Calculated properties

| compound | case | functional | W–O(leaving group) Wiberg bond index | IAO partial charge of the central W [e] | IAO charge q(O) of the leaving atom [e] |
|---|---|---|---|---|---|
| transition state in the aqueous cleavage of the W-O bond of WO2(OH)-OWO2OH (a cluster model of WO3) by OH⁻ | 2 further explicit waters, etchant at 1 mol/L, hydrolysis; at this point: W-O breaks | ωB97M-V/SMD//B3LYP-D4 | 0.07 | 2.12 | -0.82 |